PBEsol predicts that orthorhombic Re2S2TeSe (Imm2, #44) (superlattice with 1/1 periodicity) has a near-Fermi-level density of states (DOS, window half-width ≈ 0.4 eV) of 0.188 states/eV per atom.

BLYP predicts that orthorhombic Zr2Co2Ni (Immm, #71) has a near-Fermi-level density of states (DOS, window half-width ≈ 0.4 eV) of 1.153 states/eV per atom.

HSE06 predicts that rhombohedral V2Ru3Ir3 (R-3m, #166) (superlattice with 2/2 periodicity) has a near-Fermi-level density of states (DOS, window half-width ≈ 0.4 eV) of 0.596 states/eV per atom.

BLYP gives trigonal Rh2Ag (P-3m1, #164) a near-Fermi-level density of states (DOS, window half-width ≈ 0.4 eV) of 1.452 states/eV per atom.

SCAN predicts that orthorhombic ordered Hf1.5Ti1.5Au (Pmmm, #47) (superlattice with 1/1 periodicity) has a near-Fermi-level density of states (DOS, window half-width ≈ 0.4 eV) of 0.895 states/eV per atom.

PBEsol+SOC predicts that tetragonal HfSc2Cu (P4/mmm, #123) has a near-Fermi-level density of states (DOS, window half-width ≈ 0.4 eV) of 1.136 states/eV per atom.

PBEsol predicts that Nb2Fe (I4/mmm) has a near-Fermi-level density of states (DOS, window half-width ≈ 0.4 eV) of 0.940 states/eV per atom, a spin polarization around the Fermi energy of 27.57 %, a maximum site-projected spin moment of 1.084 μB, a magneto-crystalline anisotropy energy per atom (positive values indicate an easy axis) of 0.004 meV per atom, a magnetocrystalline anisotropy energy per unit volume (positive values favor an easy axis) of 0.040 MJ/m³ and an orbital contribution to the magnetic moment of the most magnetic element of 0.025 μB.

HISS gives HfZrCoNi (Amm2) a near-Fermi-level density of states (DOS, window half-width ≈ 0.4 eV) of 0.544 states/eV per atom.

PBEsol predicts that A15 Ta3Au has a near-Fermi-level density of states (DOS, window half-width ≈ 0.4 eV) of 1.104 states/eV per atom.

r2SCAN predicts that tetragonal SrCaMg4In2O2 (P4/mmm, #123) (superlattice with 2/2 periodicity) has a near-Fermi-level density of states (DOS, window half-width ≈ 0.4 eV) of 0.298 states/eV per atom.

r2SCAN+rVV10 gives B2 RhAl (Pm-3m, #221) a near-Fermi-level density of states (DOS, window half-width ≈ 0.4 eV) of 0.307 states/eV per atom.

PBEsol gives orthorhombic Hf2Ti2In2AlGa (Pmm2, #25) (superlattice with 2/2 periodicity) a near-Fermi-level density of states (DOS, window half-width ≈ 0.4 eV) of 0.735 states/eV per atom.

r2SCAN predicts that orthorhombic Hf2ZrScNb4 (Cmm2, #35) (superlattice with 1/1 periodicity) has a near-Fermi-level density of states (DOS, window half-width ≈ 0.4 eV) of 1.395 states/eV per atom.

r2SCAN gives orthorhombic Zr4C3S (Cmmm, #65) a near-Fermi-level density of states (DOS, window half-width ≈ 0.4 eV) of 0.271 states/eV per atom.

r2SCAN-L predicts that tetragonal NbTiWCo (P4mm, #99) has a near-Fermi-level density of states (DOS, window half-width ≈ 0.4 eV) of 0.903 states/eV per atom.

PBEsol predicts that tetragonal ordered Hf0.5Zr0.5In3 (I4mm, #107) (superlattice with 1/1 periodicity) has a near-Fermi-level density of states (DOS, window half-width ≈ 0.4 eV) of 0.307 states/eV per atom.